Simulation summary

Task: estimate the r2SCAN+rVV10 result for SbTeSe (No. 12).
Answer: average phonon frequency of the Sb atoms 97 cm⁻¹, average phonon frequency of the Te atoms 92 cm⁻¹ and average phonon frequency of the Se atoms 125 cm⁻¹

Task: estimate the r2SCAN+U result for SmVO₃ (No. 62).
Answer: vibrational contribution to the free energy at 50 K 63 meV atom⁻¹, vibrational contribution to the free energy at 100 K 62 meV atom⁻¹, vibrational contribution to the free energy at 200 K 53 meV atom⁻¹, vibrational contribution to the free energy at 298 K 37 meV atom⁻¹, vibrational contribution to the free energy at 600 K -50 meV atom⁻¹ and vibrational contribution to the free energy at 1000 K -221 meV atom⁻¹

Task: estimate the r2SCAN meta-GGA result for Pb₂ZrTiO₆ (No. 99).
Answer: heat of formation -2.61 eV/atom

Task: estimate the r2SCAN + spin-orbit coupling result for holes in Ag2CuAsO4 (P1) (remark: The undoped crystal's own electrons and holes change the coefficient by 10 μV/K or more up to 10¹⁸ per cm³ at 300 K, up to 10²⁰ at 600 K and up to 10²¹ at 900 K, and the second set's often at heavier doping and lower temperature too. Those values, of which some even have their sign reversed, hang on the gap, and on giving electrons and holes the same relaxation time. r2SCAN usually makes a gap too narrow. HSE06 gives these bands a gap of 1.07 eV).
Answer: peak thermoelectric power factor per relaxation time at room temperature 11 ×10¹⁰ W/(m K² s), peak thermoelectric power factor per relaxation time at 600 K 21 ×10¹⁰ W/(m K² s) and peak thermoelectric power factor per relaxation time at 900 K 20 ×10¹⁰ W/(m K² s)